DFT results

* GaAlGe, film with its surfaces parallel to the (110) planes, film thickness ~11 Å, plane indexed on the ordered lattice, In replacing the outermost Al atoms: HSE06 hybrid DFT (remark: doubtful: this k-mesh is coarse for a metal) work function 4.1 eV
* Ba₂CrNbO₆ (Fm3̄m, no. 225): PBEsol+SOC (remark: not the ground state) net magnetic moment 0.3 μB/atom
* ordered Ta₂Nb₂Hf₀.₅Ti₀.₅C₅ (P2/m, no. 10): r2SCAN meta-GGA mean distance from Ti to its 6 nearest neighbours 2.224 Å, mean distance from Hf to its 6 nearest neighbours 2.264 Å
* WV2O6 (P42/mnm), Pd substituting for V, 1 in 8: r2SCAN meta-GGA lattice constant a 4.648 Å, lattice constant c 8.874 Å, mean distance from the doped site to its 6 nearest neighbours 2.160 Å, change in volume per atom 1.265 %
* NbMoPd₄ (Pmmm, no. 47), (110) face, 9.0-Å-thick slab: MS0 density of states within about 0.2 eV of the Fermi level 0.832 states/eV per atom
* Y₃AsTe₂ (P3̄m1, no. 164), V(Te)⁰ defect, cell size N_atoms = 54: r2SCAN meta-GGA density of states within about 0.4 eV of the Fermi level 0.470 states/eV per atom
* Ba₂LaRuO₆ (P1̄, no. 2), Se(O) defect (site 3 of 3), site fraction 1/24: GGA-PBEsol (remark: not the ground state; doubtful: two programs disagree under PBEsol) net spin moment of the cell 6 μB
* alpha-PbO2 (Pbcn), Fe substituting for Pb, 1 in 8: PBEsol+SOC (remark: doubtful: the moment doesn't fit the electron count, so bands are partly filled on this k-mesh) net spin moment of the cell 2.521 μB, largest spin moment on one atom 1.943 μB, largest orbital moment on one atom, in size 0.007 μB
* Ti₂MoAl (P4/mmm, no. 123), (110) face, 11.4-Å-thick slab: rev-vdW-DF2 (remark: doubtful: it includes the strain energy of another functional's geometry) surface energy 2.3 J/m2
* Sc₂Ti₂Sn₂O (I4/mmm, no. 139): HSE06 hybrid DFT density of states within about 0.2 eV of the Fermi level 0.718 states/eV per atom
* Sc4GeAsTe2 (P2/m), Sn substituting for As, 1 in 4: HSE06 hybrid DFT substitution energy 2.1 eV
* In₃Te₄ (R3̄m, no. 166), Sr(In) defect (site 1 of 2), site fraction 1/12: rVV10 substitution energy -2.1 eV
* GaP (R3̄m, no. 166), (0001) face, 19.1-Å-thick slab: GGA-PBEsol surface energy 1.6 J/m2; vs experimental value: GaP (zinc-blende, F-43m): surface energy 1.9 J/m² ((110) face)
* BaCoGa6 (P4/mmm), Cu substituting for Co, 1 in 4: r2SCAN meta-GGA lattice constant a 4.343 Å, lattice constant c 8.163 Å, mean distance from the doped site to its 8 nearest neighbours 2.621 Å, change in volume per atom 0.882 %
* Ba2SrPd4Sn3 (P-4m2), neutral Pd-on-Sn antisite (4-fold site), 30-atom cell, from the pure elements: HSE06 hybrid DFT (remark: doubtful: it includes the strain energy of another functional's geometry) formation energy 0.6 eV
* Co₂Ag₂Cu₃ (C2/m, no. 12), (100) face, 8.5-Å-thick slab: optPBE-vdW net magnetic moment 0.5 μB/atom
* NiAs-type AlP (P63/mmc), Ir substituting for Al, 4.17% Ir: HISS density of states within about 0.4 eV of the Fermi level 0.069 states/eV per atom
* Mg₄Au₃Ga (P4/mmm, no. 123), Sn(Ga) defect, site fraction 1/4: BEEF-vdW (remark: doubtful) density of states within about 0.4 eV of the Fermi level 0.286 states/eV per atom
* CaLi₄As₂ (C2/m, no. 12): HSE06 hybrid DFT computed band gap 1.6 eV
* AgCu₆ (I4/mmm, no. 139), Zn(Ag) defect, site fraction 1/5: r2SCAN meta-GGA substitution energy -0.6 eV
* Ba₂Cd₂As₃ (C2/m, no. 12): DFT-LDA computed gap between filled and empty levels 0.015 eV
* Ba₂Ag₃GaAl₄ (C222, no. 21), Sr(Ba) defect, site fraction 1/6: r2SCAN meta-GGA density of states within about 0.4 eV of the Fermi level 0.505 states/eV per atom
* KCeSiS₄ (P2₁/m, no. 11): GGA-PBEsol largest spin moment on one atom 0.956 μB
* Ga2S2Se (I41md): HSE06 hybrid DFT lattice constant a 6.926 Å, lattice constant c 10.56 Å
* Sn2Te3 (R-3m), Se substituting for Te (3-fold site), 1 in 21: optB88-vdW density of states within about 0.4 eV of the Fermi level 0.498 states/eV per atom
* CsHO (Pnma), (110) surface, 9.2 Å film: r2SCAN meta-GGA electron affinity 0.5 eV
* Hf3PtSe8 (C2/m), neutral Se vacancy (site 3 of 4), 36-atom cell: HSE06+D3(BJ) (remark: doubtful) net spin moment of the cell 0.000 μB
* TiSn₃S₇Te (P3m1, no. 156), As(S) defect (site 2 of 7), site fraction 1/21: r2SCAN+D3(BJ) substitution energy 2.1 eV
* CaLaPt₂Ni₆B₂ (P6/mmm, no. 191), Ni(B)⁰ defect, 36-atom supercell, referenced to the pure elements: PET-OMat-S (machine-learned potential) formation energy 2.8 eV
* Lu₂MnSe₄ (I4₁/amd, no. 141), Ti(Lu) defect, site fraction 1/8: HSE06 hybrid DFT computed widest gap near the Fermi level 1.736 eV, computed gap between filled and empty levels 1.736 eV, net spin moment of the cell 21 μB, largest spin moment on one atom 4.469 μB
* Zr₄As₃N (Pm3̄m, no. 221): PET-OMAD-S (machine-learned potential) elastic Debye temperature 377.0 K
* W₂Mo (I4/mmm, no. 139): EAM (force field) volume 16 Å³/atom